First-principles data

compound	symmetry	system	method	remark	result
cubic O3Y2	-	Hf-vacancy pair (Hf_Y–V_O), lowest-energy configuration for each charge state	DD-r²SCAN	not checked against measurements	P_min (q = +1, EF at VBM), lowest principal value of the elastic dipole tensor Pij (P > 0 for expansion) -8.3 eV; intermediate principal value of the force dipole tensor (elastic dipole, positive for dilation of the crystal) in the +1 charge state, EF at the valence band top -6.4 eV; elastic dipole tensor, max. principal value (q = +1, EF at VBM, > 0 for expansion) -4.2 eV
α-Al2O3	R-3c, No. 167	La-O pair (La_Al–O_i), lowest-energy configuration for each charge state	DD-r²SCAN	the supercell may bias an open shell's anisotropy; not checked against measurements	P_min (q = +1, EF at VBM), lowest principal value of the elastic dipole tensor Pij (P > 0 for expansion) 37.1 eV; intermediate principal value of the force dipole tensor (elastic dipole, positive for dilation of the crystal) in the +1 charge state, EF at the valence band top 45.2 eV; elastic dipole tensor, max. principal value (q = +1, EF at VBM, > 0 for expansion) 57.7 eV
rock salt MgO	-	Sb interstitial defect, in the lowest-energy configuration along its migration path	GGA-PBEsol	not checked against measurements	P_min (q = -1, EF at VBM), lowest principal value of the elastic dipole tensor Pij (P > 0 for expansion) 45.4 eV; intermediate principal value of the force dipole tensor (elastic dipole, positive for dilation of the crystal) in the -1 charge state, EF at the valence band top 55.0 eV; elastic dipole tensor, max. principal value (q = -1, EF at VBM, > 0 for expansion) 55.0 eV
beta-Ga2O3	-	Li-Zr pair (Li_Ga–Zr_Ga), lowest-energy configuration for each charge state	HSE	not checked against measurements	P_min (q = -1, EF at VBM), lowest principal value of the elastic dipole tensor Pij (P > 0 for expansion) 11.7 eV; intermediate principal value of the force dipole tensor (elastic dipole, positive for dilation of the crystal) in the -1 charge state, EF at the valence band top 12.1 eV; elastic dipole tensor, max. principal value (q = -1, EF at VBM, > 0 for expansion) 13.8 eV